Calculated properties

Crystal; Symmetry; Case; Functional; Result
Cu3Au3Ta2Se8; R3m; temperature: 600, bands: hse06, carriers: holes, doping: 19; AMSET without the carriers' screening of phonons (r²SCAN's bands fitted to HSE06's, with spin-orbit coupling); "Seebeck coefficient with 10¹⁹ holes per cm³ at 600 K by AMSET 484 μV/K; peak power factor with holes at 600 K by AMSET 29.3 μW/(cm K²); peak power factor with holes at 600 K by AMSET along the best axis 32.1 μW/(cm K²); ratio of the best axis's peak power factor with holes at 600 K by AMSET to the worst axis's at that doping 1.4; peak figure of merit with holes at 600 K for an assumed lattice 1.09"
CdZn2Te3; Cc; temperature: 600, bands: hse06, carriers: holes, doping: 19; AMSET without the carriers' screening of phonons (r²SCAN's bands fitted to HSE06's, with spin-orbit coupling); "Seebeck coefficient with 10¹⁹ holes per cm³ at 600 K by AMSET 368 μV/K; peak power factor with holes at 600 K by AMSET 13.0 μW/(cm K²); peak power factor with holes at 600 K by AMSET along the best axis 13.4 μW/(cm K²); ratio of the best axis's peak power factor with holes at 600 K by AMSET to the worst axis's at that doping 1.1; peak figure of merit with holes at 600 K for an assumed lattice 0.52"
Au2InGaTe4; I-4; -; AMSET without the carriers' screening of phonons (r²SCAN's bands fitted to HSE06's, with spin-orbit coupling); "Seebeck coefficient with 10¹⁹ holes per cm³ at 600 K by AMSET 467 μV/K; rate at which polar phonons scatter holes in the pure crystal at 600 K 118.4 per ps"
In2SnSe4; P-3m1; temperature: 600, bands: hse06, carriers: holes, doping: 19; AMSET without the carriers' screening of phonons (r²SCAN's bands fitted to HSE06's, with spin-orbit coupling); "Seebeck coefficient with 10¹⁹ holes per cm³ at 600 K by AMSET 213 μV/K; peak power factor with holes at 600 K by AMSET 12.1 μW/(cm K²); peak power factor with holes at 600 K by AMSET along the best axis 17.6 μW/(cm K²); ratio of the best axis's peak power factor with holes at 600 K by AMSET to the worst axis's at that doping 14.2; peak figure of merit with holes at 600 K for an assumed lattice 0.56"
MgGe3Te4; R3m; temperature: 600, bands: hse06, carriers: holes, doping: 19; AMSET without the carriers' screening of phonons (r²SCAN's bands fitted to HSE06's, with spin-orbit coupling); "Seebeck coefficient with 10¹⁹ holes per cm³ at 600 K by AMSET 297 μV/K; peak power factor with holes at 600 K by AMSET 38.2 μW/(cm K²); peak power factor with holes at 600 K by AMSET along the best axis 42.5 μW/(cm K²); ratio of the best axis's peak power factor with holes at 600 K by AMSET to the worst axis's at that doping 1.4; peak figure of merit with holes at 600 K for an assumed lattice 0.98"
Cd2AuGaTe4; I-42m; temperature: 600, bands: hse06, carriers: holes, doping: 19; AMSET without the carriers' screening of phonons (r²SCAN's bands fitted to HSE06's, with spin-orbit coupling); "Seebeck coefficient with 10¹⁹ holes per cm³ at 600 K by AMSET 349 μV/K; peak power factor with holes at 600 K by AMSET 14.8 μW/(cm K²); peak power factor with holes at 600 K by AMSET along the best axis 14.9 μW/(cm K²); ratio of the best axis's peak power factor with holes at 600 K by AMSET to the worst axis's at that doping 1.0; peak figure of merit with holes at 600 K for an assumed lattice 0.56"
CdTe2; Pa-3; temperature: 600, bands: hse06, carriers: holes, doping: 19; AMSET without the carriers' screening of phonons (r²SCAN's bands fitted to HSE06's, with spin-orbit coupling); "Seebeck coefficient with 10¹⁹ holes per cm³ at 600 K by AMSET 399 μV/K; peak power factor with holes at 600 K by AMSET 24.9 μW/(cm K²); peak power factor with holes at 600 K by AMSET along the best axis 24.9 μW/(cm K²); ratio of the best axis's peak power factor with holes at 600 K by AMSET to the worst axis's at that doping 1.0; peak figure of merit with holes at 600 K for an assumed lattice 0.86"
MoTe2; R-3m; temperature: 600, bands: hse06, carriers: holes, doping: 19; AMSET without the carriers' screening of phonons (r²SCAN's bands fitted to HSE06's, with spin-orbit coupling); "Seebeck coefficient with 10¹⁹ holes per cm³ at 600 K by AMSET 463 μV/K; peak power factor with holes at 600 K by AMSET 49.1 μW/(cm K²); peak power factor with holes at 600 K by AMSET along the best axis 72.4 μW/(cm K²); ratio of the best axis's peak power factor with holes at 600 K by AMSET to the worst axis's at that doping 30.5; peak figure of merit with holes at 600 K for an assumed lattice 1.68"
TlIn3S3; Pnnm; temperature: 600, bands: hse06, carriers: holes, doping: 19; AMSET without the carriers' screening of phonons (r²SCAN's bands fitted to HSE06's, with spin-orbit coupling); "Seebeck coefficient with 10¹⁹ holes per cm³ at 600 K by AMSET 421 μV/K; peak power factor with holes at 600 K by AMSET 4.3 μW/(cm K²); peak power factor with holes at 600 K by AMSET along the best axis 8.0 μW/(cm K²); ratio of the best axis's peak power factor with holes at 600 K by AMSET to the worst axis's at that doping 4.3; peak figure of merit with holes at 600 K for an assumed lattice 0.22"
Ag2CuTaTe4; P-42m; temperature: 600, bands: hse06, carriers: holes, doping: 19; AMSET without the carriers' screening of phonons (r²SCAN's bands fitted to HSE06's, with spin-orbit coupling); "Seebeck coefficient with 10¹⁹ holes per cm³ at 600 K by AMSET 414 μV/K; peak power factor with holes at 600 K by AMSET 23.6 μW/(cm K²); peak power factor with holes at 600 K by AMSET along the best axis 25.8 μW/(cm K²); ratio of the best axis's peak power factor with holes at 600 K by AMSET to the worst axis's at that doping 1.3; peak figure of merit with holes at 600 K for an assumed lattice 0.87"
LiTiPtIn; F-43m; temperature: 600, bands: hse06, carriers: holes, doping: 19; AMSET without the carriers' screening of phonons (r²SCAN's bands fitted to HSE06's, with spin-orbit coupling); "Seebeck coefficient with 10¹⁹ holes per cm³ at 600 K by AMSET 630 μV/K; peak power factor with holes at 600 K by AMSET 101.0 μW/(cm K²); peak power factor with holes at 600 K by AMSET along the best axis 101.0 μW/(cm K²); ratio of the best axis's peak power factor with holes at 600 K by AMSET to the worst axis's at that doping 1.0; peak figure of merit with holes at 600 K for an assumed lattice 2.62"
hexagonal antiperovskite Ba3SbN; P63/mmc; temperature: 600, bands: hse06, carriers: holes, doping: 19; AMSET without the carriers' screening of phonons (r²SCAN's bands fitted to HSE06's, with spin-orbit coupling); "Seebeck coefficient with 10¹⁹ holes per cm³ at 600 K by AMSET 269 μV/K; peak power factor with holes at 600 K by AMSET 3.9 μW/(cm K²); peak power factor with holes at 600 K by AMSET along the best axis 4.4 μW/(cm K²); ratio of the best axis's peak power factor with holes at 600 K by AMSET to the worst axis's at that doping 1.5; peak figure of merit with holes at 600 K for an assumed lattice 0.19"